First-principles data

Crystal	Symmetry	Method	Result
ScTiAg	Cmcm, orthorhombic	r2SCAN	states at the Fermi level per eV per atom of its element (Sc 3d) 0.90; states at the Fermi level per eV per atom of its element (Ti 3d) 0.99; states at the Fermi level per eV per atom of its element (Ag 4d) 0.067
Ca2Ag4F9	C2/c, monoclinic	r2SCAN	states at the Fermi level per eV per atom of its element (Ag 4d) 0.92; states at the Fermi level per eV per atom of its element (Ca 3d) 0.013; states at the Fermi level per eV per atom of its element (F 2p) 0.19
Ca2MgPt3Ga4	P-4m2, tetragonal	r2SCAN	states at the Fermi level per eV per atom of its element (Ca 3d) 0.42; states at the Fermi level per eV per atom of its element (Pt 5d) 0.29; states at the Fermi level per eV per atom of its element (Ga 4s) 0.052; states at the Fermi level per eV per atom of its element (Ga 4p) 0.60
Pt3Al	Pm-3m, cubic	r2SCAN	states at the Fermi level per eV per atom of its element (Pt 5d) 0.76; states at the Fermi level per eV per atom of its element (Al 3p) 0.14
BaYMn2S5	P4/mmm, tetragonal	r2SCAN	states at the Fermi level per eV per atom of its element (Ba 5d) 0.008; states at the Fermi level per eV per atom of its element (Y 4d) 0.010; states at the Fermi level per eV per atom of its element (Mn 3d) 0.14; states at the Fermi level per eV per atom of its element (S 3p) 0.090
YSc2MgIn4	R-3m, rhombohedral	r2SCAN	states at the Fermi level per eV per atom of its element (Y 4d) 0.72; states at the Fermi level per eV per atom of its element (Sc 3d) 0.98; states at the Fermi level per eV per atom of its element (In 5s) 0.065; states at the Fermi level per eV per atom of its element (In 5p) 0.27
Au5Sb	P-62m, hexagonal	r2SCAN	states at the Fermi level per eV per atom of its element (Au 5d) 0.081; states at the Fermi level per eV per atom of its element (Sb 5s) 0.034; states at the Fermi level per eV per atom of its element (Sb 5p) 0.51
WMo3Te2Se2S4	P3m1	r²SCAN+rVV10	states at the Fermi level per eV per atom of its element (W 5d) 0.001; states at the Fermi level per eV per atom of its element (Mo 4d) 0.087; states at the Fermi level per eV per atom of its element (Te 5s) 0.00; states at the Fermi level per eV per atom of its element (Te 5p) 0.19; states at the Fermi level per eV per atom of its element (Se 4p) 0.00; states at the Fermi level per eV per atom of its element (S 3p) 0.007
DyNiIn2	Cmcm	r2SCAN	states at the Fermi level per eV per atom of its element (Dy 5d) 0.67; states at the Fermi level per eV per atom of its element (Ni 3d) 0.31; states at the Fermi level per eV per atom of its element (In 5s) 0.025; states at the Fermi level per eV per atom of its element (In 5p) 0.26
La4PdSe2S	P2/m, monoclinic	r²SCAN+rVV10	states at the Fermi level per eV per atom of its element (La 5d) 0.86; states at the Fermi level per eV per atom of its element (La 4f) 0.10; states at the Fermi level per eV per atom of its element (Pd 4d) 0.077; states at the Fermi level per eV per atom of its element (Se 4p) 0.067; states at the Fermi level per eV per atom of its element (S 3p) 0.041
V4WPt5	P4/mmm	r2SCAN	states at the Fermi level per eV per atom of its element (V 3d) 1.32; states at the Fermi level per eV per atom of its element (W 5d) 0.56; states at the Fermi level per eV per atom of its element (Pt 5d) 0.23
PdIn4	I4/mmm, tetragonal	r2SCAN	states at the Fermi level per eV per atom of its element (Pd 4d) 0.15; states at the Fermi level per eV per atom of its element (In 5s) 0.066; states at the Fermi level per eV per atom of its element (In 5p) 0.42
NiPdCuAl	I-4m2, tetragonal	r2SCAN	states at the Fermi level per eV per atom of its element (Ni 3d) 0.32; states at the Fermi level per eV per atom of its element (Pd 4d) 0.12; states at the Fermi level per eV per atom of its element (Cu 3d) 0.11; states at the Fermi level per eV per atom of its element (Al 3p) 0.26
Eu2RhH7	C2/c, monoclinic	r2SCAN	states at the Fermi level per eV per atom of its element (Eu 5d) 0.030; states at the Fermi level per eV per atom of its element (Eu 4f) 0.48; states at the Fermi level per eV per atom of its element (Rh 4d) 0.028; states at the Fermi level per eV per atom of its element (H 1s) 0.003
Sc2CoInC	P4/mmm, tetragonal	r2SCAN	states at the Fermi level per eV per atom of its element (Sc 3d) 0.57; states at the Fermi level per eV per atom of its element (Co 3d) 0.68; states at the Fermi level per eV per atom of its element (In 5s) 0.020; states at the Fermi level per eV per atom of its element (In 5p) 0.32; states at the Fermi level per eV per atom of its element (C 2p) 0.15
LaMnC2	Cc, monoclinic	r2SCAN	states at the Fermi level per eV per atom of its element (La 5d) 0.49; states at the Fermi level per eV per atom of its element (La 4f) 0.063; states at the Fermi level per eV per atom of its element (Mn 3d) 0.41; states at the Fermi level per eV per atom of its element (C 2p) 0.13
YPd2F8	C2/m	r2SCAN	states at the Fermi level per eV per atom of its element (Y 4d) 0.004; states at the Fermi level per eV per atom of its element (Pd 4d) 0.42; states at the Fermi level per eV per atom of its element (F 2p) 0.033
HfPt5Sb	P4/mmm	r2SCAN	states at the Fermi level per eV per atom of its element (Hf 5d) 0.34; states at the Fermi level per eV per atom of its element (Pt 5d) 0.28; states at the Fermi level per eV per atom of its element (Sb 5s) 0.12; states at the Fermi level per eV per atom of its element (Sb 5p) 0.23
Pd2HfGa	P63/mmc, hexagonal	r2SCAN	states at the Fermi level per eV per atom of its element (Pd 4d) 0.16; states at the Fermi level per eV per atom of its element (Hf 5d) 0.89; states at the Fermi level per eV per atom of its element (Ga 4s) 0.027; states at the Fermi level per eV per atom of its element (Ga 4p) 0.63
LaRhCuGaSn	P4/nmm, tetragonal	r2SCAN	states at the Fermi level per eV per atom of its element (La 5d) 0.78; states at the Fermi level per eV per atom of its element (La 4f) 0.078; states at the Fermi level per eV per atom of its element (Rh 4d) 0.44; states at the Fermi level per eV per atom of its element (Cu 3d) 0.087; states at the Fermi level per eV per atom of its element (Ga 4s) 0.055; states at the Fermi level per eV per atom of its element (Ga 4p) 0.61
MgIn4	I4/m, tetragonal	r2SCAN	states at the Fermi level per eV per atom of its element (In 5s) 0.14; states at the Fermi level per eV per atom of its element (In 5p) 0.32
Tl2Sn3Se6	C2/m	r²SCAN+rVV10	states at the Fermi level per eV per atom of its element (Tl 6s) 0.070; states at the Fermi level per eV per atom of its element (Tl 6p) 0.30; states at the Fermi level per eV per atom of its element (Sn 5s) 0.55; states at the Fermi level per eV per atom of its element (Sn 5p) 0.033; states at the Fermi level per eV per atom of its element (Se 4p) 0.52
GaSnO2	R-3m, rhombohedral	r2SCAN	states at the Fermi level per eV per atom of its element (Ga 4s) 0.007; states at the Fermi level per eV per atom of its element (Ga 4p) 0.005; states at the Fermi level per eV per atom of its element (Sn 5s) 0.13; states at the Fermi level per eV per atom of its element (Sn 5p) 0.19; states at the Fermi level per eV per atom of its element (O 2p) 0.027
Zr6ZnN	P-1, triclinic	r2SCAN	states at the Fermi level per eV per atom of its element (Zr 4d) 0.84; states at the Fermi level per eV per atom of its element (Zn 3d) 0.018; states at the Fermi level per eV per atom of its element (N 2p) 0.066
TmAuGe	P63mc	r2SCAN	states at the Fermi level per eV per atom of its element (Tm 5d) 0.18; states at the Fermi level per eV per atom of its element (Au 5d) 0.030; states at the Fermi level per eV per atom of its element (Ge 4s) 0.007; states at the Fermi level per eV per atom of its element (Ge 4p) 0.044
Co3Ni7	Amm2, orthorhombic	r2SCAN	states at the Fermi level per eV per atom of its element (Co 3d) 0.78; states at the Fermi level per eV per atom of its element (Ni 3d) 0.74
antiperovskite Er3AlC	-	r2SCAN	states at the Fermi level per eV per atom of its element (Er 5d) 0.12; states at the Fermi level per eV per atom of its element (Al 3p) 0.070; states at the Fermi level per eV per atom of its element (C 2p) 0.015
La2PdZn4Ga3	P-4m2, tetragonal	r2SCAN	states at the Fermi level per eV per atom of its element (La 5d) 0.77; states at the Fermi level per eV per atom of its element (La 4f) 0.089; states at the Fermi level per eV per atom of its element (Pd 4d) 0.20; states at the Fermi level per eV per atom of its element (Zn 3d) 0.013; states at the Fermi level per eV per atom of its element (Ga 4s) 0.029; states at the Fermi level per eV per atom of its element (Ga 4p) 0.37
Sc3Ni8Sn	P3m1, trigonal	r2SCAN	states at the Fermi level per eV per atom of its element (Sc 3d) 0.41; states at the Fermi level per eV per atom of its element (Ni 3d) 0.60; states at the Fermi level per eV per atom of its element (Sn 5s) 0.055; states at the Fermi level per eV per atom of its element (Sn 5p) 0.52
La5ZnAl4	P4/mmm, tetragonal	r2SCAN	states at the Fermi level per eV per atom of its element (La 5d) 0.71; states at the Fermi level per eV per atom of its element (La 4f) 0.093; states at the Fermi level per eV per atom of its element (Zn 3d) 0.018; states at the Fermi level per eV per atom of its element (Al 3p) 0.34
CaMnIn5	P4/mmm, tetragonal	r2SCAN	states at the Fermi level per eV per atom of its element (Ca 3d) 0.29; states at the Fermi level per eV per atom of its element (Mn 3d) 0.57; states at the Fermi level per eV per atom of its element (In 5s) 0.078; states at the Fermi level per eV per atom of its element (In 5p) 0.29
Ta4Nb4V	I4/mmm, tetragonal	r2SCAN	states at the Fermi level per eV per atom of its element (Ta 5d) 0.94; states at the Fermi level per eV per atom of its element (Nb 4d) 0.89; states at the Fermi level per eV per atom of its element (V 3d) 0.92